[RPBE-D3//r2SCAN+rVV10] O3 adsorbed on β-Si3N4(0001) with 6.0 OH and 6.0 NH per nm², coverage 0.67 per nm², intact (remark: not checked against measurements; the gap nearly closes, so it's sensitive to the cell and method; the surface is metastable, as it has a lower form): ΔE_ads (negative means binding) = -0.25 eV
[r2SCAN ΔSCF] a-InGaZnO (In:Ga:Zn = 1:3:2), O atom (neighbours Ga at 1.90 Å (which has 5 O), Ga at 1.94 Å (4 O), Zn at 2.18 Å (4 O), In at 2.25 Å (5 O); 1.91 Å from the defect) at an O vacancy (charge +2; the missing O was bonded to 3 Ga; nearest metals Ga at 1.9 Å, Ga at 1.9 Å, Ga at 2.4 Å, Zn at 2.7 Å and Zn at 3.1 Å) (remark: not checked against measurements; a learned potential made the glass; without the cell's charged background, about 0.2 eV higher per unit of positive charge): E_B(O 1s) − ⟨E_B(O 1s, defect-free film)⟩ = 0.76 eV
[ωB97M-V//ωB97X-D3(BJ)] the gas-phase dissociative electron attachment e⁻ + GeCl3(NiPr2) → GeCl3 + NiPr2⁻ (remark: not checked against measurements): reaction threshold energy from thermochemistry at 0 K = 2.29 eV
[transition-state theory on r2SCAN+rVV10] bare tungsten(110), reaction [S]* + Ta(NMe2)5 → NMe2* + [S]Ta(NMe2)4* (Ta(NMe2)5 = pentakis(dimethylamido)tantalum) at a full inhibitor layer of butanethiol (bound by BuSH → C4H9* + S* + ½ H2; 2.7 per nm²), less one molecule per cell,, A = 1.48 nm², P = 10 Pa (remark: not checked against measurements; from a constrained structure, not a true saddle; the product can fall back, so it assumes a further step that takes 1 s; the separated products may be too high; with estimated vibrations): common logarithm of the net per-site reaction rate in s⁻¹ at 150 °C, competition from other reactions ignored = -16.1, common logarithm of the net per-site reaction rate in s⁻¹ at 250 °C, competition from other reactions ignored = -16.5, common logarithm of the net per-site reaction rate in s⁻¹ at 350 °C, competition from other reactions ignored = -16.7
[RPBE at r2SCAN's lattice] diamond cubic silicon, Sn_Si–N_i center, charge +1, Cs symmetry, local vibrational mode: the 3rd highest of 3, mostly of atoms other than the defect's N (remark: the structure may be metastable in r2SCAN): ω_harm (64-site cell, 1 k-point) = 535 1/cm
[rev-vdW-DF2] Al-terminated RuAl(100) with an adlayer of Cl atoms, 1.07 nm² of surface per periodic cell: work function at a coverage of 0.9 per nm² = 4.09 eV, Bader net charge per adsorbed species (mean) at 0.9/nm² = -0.87 e, work function at a coverage of 3.7 per nm² = 5.47 eV, Bader net charge per adsorbed species (mean) at 3.7/nm² = -0.84 e, work function at a coverage of 5.6 per nm² = 5.76 eV, Bader net charge per adsorbed species (mean) at 5.6/nm² = -0.82 e
[ωB97X-D3(BJ)] Pt(CH3)2(CO)2 + SiH2Cl2 → Pt(CH3)Cl(CO)2 + SiH2ClCH3 ligand-exchange transition state in the gas phase, singlet pathway: magnitude of the imaginary vibrational frequency = 64 1/cm, Hirshfeld group charge Q of the atoms originating from the first reactant = 0.53 e
[harmonic transition-state theory on rev-vdW-DF2] O loss from adsorbed MoOCl to give MoCl* and O* on β-Mo2N(001) with Mo/N termination (remark: this method missed its lab check on barriers): lg(k_fwd/s⁻¹) at 200 °C = -5.5, lg(k_fwd/s⁻¹) at 300 °C = -2.2, lg(k_fwd/s⁻¹) at 400 °C = 0.1, lg(k_rev/s⁻¹) at 300 °C, site-normalised, unit coverages = 7.7
[a collision-limit estimate on CCSD(T)//PBE0-D3(BJ) with Lindemann falloff] gas-phase reaction RhI3 → RhI2 + I (remark: not checked against measurements; a large T1 diagnostic; the program warned about an electronic state; a ground state's spin is unsure; the products need a change of spin): decadic logarithm of the maximum rate coefficient in s⁻¹ at 300 °C in 100 Pa of N2 = -5.2
[r2SCAN] C (Fd-3m), interstitial C next to interstitial H, in its lowest form at each charge: relaxation volume in charge state 0 = 13.0 Å^3, min. slope of formation energy vs. (001) biaxial tensile strain across orientational variants of the defect, charge 0 = -828 meV/%, maximum dE_f/dε over defect orientations for biaxial tensile strain in the (001) plane, charge state 0 = -301 meV/%, strain derivative of the defect formation energy for uniaxial stress along [110] (tensile strain positive), charge state 0, minimum over defect orientations = -429 meV/%, strain derivative of the defect formation energy for uniaxial stress along [110] (tensile strain positive), charge state 0, maximum over defect orientations = -148 meV/%
[RPBE] theta-CuAl2 (I4/mcm), Co on Cu's site (remark: not checked against measurements): relaxation volume ΔV_rel = -4.0 Å^3, formation energy sensitivity to equibiaxial tensile strain in the (001) plane, ∂E_form/∂ε = 19 meV/%, formation energy change per unit tensile strain under [100] uniaxial stress = 6 meV/%
[r2SCAN] wurtzite AlN with 8.33% Zn and 8.33% Hf on the cation sublattice, (0001) film, -3% biaxial strain, one Al40Zn4Hf4N48 SQS (remark: not checked against measurements): longitudinal acoustic velocity along c (open circuit) = 9.59 km s⁻¹
[r2SCAN + T-matrix] w-aluminum nitride, Br_N, q = +2 (remark: not checked against measurements; the defect's scattering is probably a little low; a weak resonance can come from the cell's size): phonon-scattering resonance frequency f_res = 4.2 THz
[r2SCAN + Boltzmann transport with a constant mean free path] OsAl (Pm-3m), r2SCAN structure (remark: this method missed its lab check): ordinary Hall effect (OHE) coefficient at 295 K (weak field, negative for electrons) = 1.32 ×10⁻¹⁰ m³/C
[r2SCAN] molybdenum (Im-3m), substrate-free layer, 1.78 nm thick, parallel to the (110) plane, thickness: 8 atomic layers, adsorbate: N (ordered, top side only), coverage: 7.1 atoms/nm²: geometry-optimised interlayer separation (layers 1 and 2 from the top) = 2.229 Å, geometry-optimised interlayer separation (layers 2 and 3 from the top) = 2.236 Å, geometry-optimised interlayer separation (layers 3 and 4 from the top) = 2.230 Å
[r2SCAN] a-InGaZnO (In:Ga:Zn = 2:1:2), Ga atom (bonded to 4 O; to 5 O without the defect; 2.54 Å from the defect) at an O vacancy holding one H (charge -1; as H on metal; the missing O was bonded to 2 In, 1 Ga and 1 Zn; nearest metals Zn at 1.9 Å, In at 2.0 Å, In at 2.5 Å, Ga at 2.6 Å and Zn at 3.2 Å) (remark: such values missed their lab check; a learned potential made the glass; metals trap two of the electrons, and in HSE06 such forms are almost never as stable as charge +1): nuclear quadrupole coupling constant C_Q of ⁷¹Ga = -22.5 MHz, quadrupolar asymmetry parameter η_Q = 0.87
[rev-vdW-DF2] step from cyclo[C(C(C)(CH))CHCHC(CH2)CHCH]* and O* (initial state) to cyclo[C(C(C)2)CHCHC(CH2)CHCH]* and OH* (final state) on the Ru(0001) facet (remark: this method missed its lab check): E_a relative to separately adsorbed reactants = 1.57 eV
[LDA on r2SCAN+rVV10 geometries] vacancy of O at the 180° domain wall on (11-20) in R3c LiNbO3, wall of Y type, charge +2, defect at (0.625, 0.875, 0.25) in the non-polar parent phase's rhombohedral cell, coverage of one defect per 82 Å² of wall (remark: not checked against measurements; uncorrected for its images' field, which can attract the wall): defect–domain-wall binding energy (positive = attractive) = 0.156 eV, magnitude of ΔE between the domains on either side of the wall = 0.017 eV
[one-shot HSE06 on r2SCAN+rVV10 orbitals and geometries] freestanding (110) film of cubic-phase CeO2 (fluorite, space group Fm-3m) with a thickness of 8 cation layers, 42 Å² surface cell, 2 × (one O swapped for 2 F) on each of the top and bottom faces (remark: not checked against measurements; one-shot gaps come out too wide in this compound; the k-mesh can miss a band edge): EA (average of both surfaces) = 5.52 eV, calculated E_g (counting any surface states) = 4.4 eV
[HSE06 on r2SCAN geometries] a-InGaZnO (In:Ga:Zn = 2:1:1), O atom (bonded to 3 In and 1 Zn; 2.87 Å from the defect) at an O vacancy holding one H (charge +1; as H on metal; the missing O was bonded to 1 In, 1 Ga and 2 Zn; nearest metals In at 1.9 Å, Zn at 2.0 Å, Zn at 2.1 Å, Ga at 2.2 Å and Ga at 3.6 Å) (remark: such values missed their lab check; a learned potential made the glass): ¹⁷O quadrupolar coupling constant C_Q = -1.85 MHz
[scalar-relativistic r2SCAN] silicon–vanadium neutral-atom pair in isolation, state: lowest found, energy reference: free atoms (remark: not checked against measurements; r2SCAN's free V atom has a configuration that isn't the lowest in CCSD(T)): interaction energy at a separation of 0.8 Å = 173.2 eV, interaction energy at a separation of 0.9 Å = 107.8 eV, interaction energy at a separation of 1 Å = 65.57 eV, interaction energy at a separation of 1.1 Å = 40.21 eV, interaction energy at a separation of 1.2 Å = 25.00 eV, interaction energy at a separation of 1.3 Å = 15.66 eV
[r2SCAN ΔSCF on r2SCAN+rVV10 geometries] hydroxylated (010) face of beta-Ga2O3 bearing 5.8 terminal and 5.8 bridging OH groups per square nanometer, Ga atom (in C2H6Ga; bonded to 2 C, and to 2 O of the surface) of the adsorbed product of the step O-H* + GaMe3 → O-GaMe2* + CH4, 0.73 nm⁻² coverage (remark: its lab check passed, but had no case like this; its calibration, in a metal, may not carry over; the product may have lower forms): E_B(Ga 2p3/2) (adsorbate-free surface E_vac = 0, calibrated to one experimental line) = 1122.22 eV
[scalar-relativistic LDA] zinc–iodine neutral-atom pair in isolation, lowest electronic state found, head-on collision, vs. center-of-mass energy (remark: not checked against measurements): apsis of the collision at 1000 eV = 0.643 Å, apsis of the collision at 3000 eV = 0.4598 Å
[a collision-limit estimate on PBE0-D3(BJ)] the gas-phase reaction NI3 → NI2 + I (remark: not checked against measurements): log10(k∞,max/s⁻¹) at 200 °C = 7.4, log10(k∞,max/s⁻¹) at 300 °C = 9.0, log10(k∞,max/s⁻¹) at 400 °C = 10.2